Simulation summary

a-Si₃N₄ with 4.3 NH₂/nm² and 4.3 NH/nm², reaction [C2H4S2]H* + HfCl4 → [C2H4S2]HfCl3* + HCl at a full inhibitor layer of 1,2-ethanedithiol (bound by ethanedithiol + NH2* → C2H5S2* + NH3; 3.4 per nm²), less one molecule per cell,, 1.16 nm² cell, gas at 10 Pa | transition-state theory on HSE06-D3(BJ)//r²SCAN+rVV10 (remark: not checked against measurements; its edge-sharing tetrahedra may be unusually reactive; one patch of a glass that a learned potential made; the reference layer relaxed to a lower form; the slab has a lower form; with estimated vibrations) | Ea,des of the gaseous product at 250 °C (Arrhenius) 0.53 eV | log10[k_des(product) (s⁻¹)] at 250 °C 10.7
gaseous MoMe(CO), name: carbonyl(methyl)molybdenum | CCSD(T)//ωB97X-D3(BJ) (remark: not checked against measurements) | vertical IE 7.76 eV | adiabatic IP 6.90 eV | EA_v 0.72 eV
trifluoroacetylacetone (enol) adsorbed on bare Ir(111), coverage 0.98 per nm², intact | vdW-DF2 | shortest C_ads–Ir_surf bond distance 2.19 angstrom
a 2-atom Sn cluster on Co(0001), lowest form found, unreacted with the surface | r²SCAN+rVV10 (remark: this method missed its lab check) | binding energy per atom relative to isolated adatoms (positive = bound) 0.03 eV | ΔE for detaching one adatom to infinite separation on the surface 0.06 eV | average energy per atom needed to remove all atoms of the cluster from the surface to vacuum as free atoms 4.26 eV
Si-Si scission by H2O(l) (Si model cluster: Si(OH)₃-SiH₃), 3 further explicit waters, in pure water, associative path | LC-ωPBE-D3(BJ)/SMD//B3LYP-D4 (remark: this method missed its lab check) | ΔG(separated reactants → reactant complex) at 25 °C 14.8 kJ/mol | relative Gibbs energy of TS1 (Si-O formation, 25 °C, separated reactants taken as zero) 57.9 kJ/mol | ΔG for forming the first intermediate, an adduct, from the separate reactants at 25 °C 48.6 kJ/mol | free-energy change at 25 °C on going from the separated reactants to the second transition state (in which Si–Si breaks and H is transferred) 112.4 kJ/mol | free energy of intermediate 2, with the bond cleaved and a new group on the centre, relative to the isolated reactants at 25 °C 85.1 kJ/mol | G_rel of the 3rd TS (3 H transfers, T = 25 °C, separated reactants as reference) 85.1 kJ/mol
amorphous SiO₂ surface with an OH density of 4.1 nm⁻², tricarbonyl(2,3-dimethylbutadiene)ruthenium adsorbed on a full inhibitor layer of (dimethylamino)trimethylsilane (bound by SiMe3(NMe2) + H* → SiC3H9* + C2H7N; 2.8 per nm²), less one molecule per cell,, 1.45 nm² cell | r²SCAN+rVV10 (remark: not checked against measurements; one patch of a glass that a learned potential made; the slab has a lower form) | adsorption energy for molecular (undissociated) adsorption, negative if favorable -0.65 eV
gas-phase dissociative ionization e⁻ + 2-C5F8 → CF3CFCCCF3 + F⁺ + 2 e⁻, parent molecule: octafluoro-2-pentyne | r²SCAN-D4//ωB97X-D3(BJ) | thermochemical threshold Eth(0 K) 21.68 eV
reaction Cu(C2H5)* + H* → Cu* + C2H6* on Al-terminated θ-CuAl2(001) | r²SCAN+rVV10//rev-vdW-DF2 (remark: this method puts whole depositions too far uphill; the surface itself rearranges) | surface reaction energy ΔE, each adsorbate in its own cell -0.56 eV